DFT results

The reaction CH3* → CH2* + H* (decomposition of an adsorbed fragment; the group's H moves to a surface Si atom that is two bonds from its site) at two neighbouring atoms of a step's edge (Si-CH3 and bare Si) on otherwise H-covered 4H-SiC(000-1) with bilayer steps (2.62 nm² cell) was studied in transition-state theory on RPBE//r²SCAN+rVV10 (remark: r2SCAN+rVV10 missed its lab check on barriers), where its base-10 logarithm of the barrier-crossing rate constant in s⁻¹ at 1100 °C equals 8.3, its base-10 logarithm of the barrier-crossing rate constant in s⁻¹ at 1350 °C equals 9.0 and its base-10 logarithm of the barrier-crossing rate constant in s⁻¹ at 1600 °C equals 9.6.

Within transition-state theory on HSE06-D3(BJ)//r²SCAN+rVV10, the reaction SiH4(g) → SiH3* + H* (dissociative adsorption) at the two atoms of one dimer (bare Si and bare Si) on clean 2×1-reconstructed Si(001) surface with one Ga impurity just beneath the reaction site (A = 2.36 nm² per surface cell) (remark: r2SCAN+rVV10 missed its lab check on barriers) is found to have a log10 k_ads→TS (k in s⁻¹) at 800 °C of 10.4 and a log10 k_ads→TS (k in s⁻¹) at 1000 °C of 10.7.

The etch step (*Si)2SiBr2 → the surface without it + SiBr2(g) (SiBr2 leaving; once the site has reacted with 1 HBr) on silicon (100)-(2×1) with a single bromine on each dimer atom (surface area of 1.18 nm² per cell) was studied in transition-state theory on HSE06-D3(BJ)//r²SCAN+rVV10 with a ωB97M-V cluster correction (remark: r2SCAN+rVV10 missed its lab check on barriers; includes the strain of a crowded layer; the products lie above the transition state), where its log10 of the first-order rate constant k (s⁻¹) for crossing the barrier at 25 °C equals -19.7, its log10 of the first-order rate constant k (s⁻¹) for crossing the barrier at 250 °C equals -5.2 and its log10 of the first-order rate constant k (s⁻¹) for crossing the barrier at 600 °C equals 2.6.

Within transition-state theory on HSE06-D3(BJ)//r²SCAN+rVV10, the reaction SiH4(g) → SiH3* + H* (dissociative adsorption) at the two atoms of one dimer (bare Si and bare Si) on Si₀.₇₅Ge₀.₂₅(001)-(2×1), clean surface (A = 2.41 nm² per surface cell) (remark: r2SCAN+rVV10 missed its lab check on barriers; one random arrangement of the alloy) is found to have a log10 k_ads→TS (k in s⁻¹) at 800 °C of 10.6 and a log10 k_ads→TS (k in s⁻¹) at 1000 °C of 10.8.